Calculated properties

1. V$_2$TaS$_6$ (space group R-3): r²SCAN+rVV10 (remark: doubtful) frequency of the lowest Γ-point optical mode (negative values denote imaginary frequencies) -249.2 cm^-1
2. Sn$_2$SiS$_3$Se$_3$ (space group P3m1): r²SCAN+D3(BJ) ρ$_{calc}$ 4.788 g/cm^3, nearest-neighbor distance averaged over all atoms 2.548 Å, cell length a 3.621 Å, unit cell dimension c 18.28 Å, ⟨d$_{NN}$⟩ (Si site, 6-fold coordination) 2.467 Å
3. SiGe4C (space group P3m1): GGA-PBEsol (remark: without LO-TO splitting) ω$_{max}$(Γ) 633 cm^-1
4. Ca$_4$Ba$_3$O$_7$ (space group Immm): HSE calculated E$_g$^dir 3.776 eV, hole effective mass (harmonic mean over directions) 0.861 m0
5. Cd₄SSeTe₂ (space group R3m, No. 160): PET-MAD-S 1.6 (machine-learned potential) elastic constant C$_{44}$ 12.89 GPa, ν$_H$ 0.349, speed of sound (longitudinal, polycrystalline) 3.407 km s⁻¹, polycrystalline shear wave velocity 1.641 km s⁻¹, θ$_D$ from the mean sound velocity 174.9 K
6. Mg$_2$Hg$_2$STe$_2$Se (space group Amm2): GGA-PBEsol cell volume per atom 29.5 Å³ per atom
7. Sc2InAlN4 (space group R3m): PET-OMat-S (machine-learned potential) (remark: without LO-TO splitting) ω$_{max}$(Γ) 661 cm^-1
8. CuLiS (space group P6$_3$/mmc): vdW-DF-cx formation energy per atom -0.81 eV per atom
9. InGa2AlSb4 (space group R3m): r²SCAN cell volume per atom 30.6 Å³ per atom
10. Sr2AgO2I (space group R-3m): GGA-PBEsol formation energy per atom -1.96 eV per atom
11. BiSAt (space group P21/m), +1.5% uniaxial strain along [100]: r²SCAN+D3(BJ) calculated energy gap 1.66 eV
12. AlPdTi (space group P6$_3$/mmc), +2% equibiaxial strain in (0001), other strain components zero: WC near-Fermi-level density of states (DOS, window half-width ≈ 0.2 eV) 0.741 states/eV per atom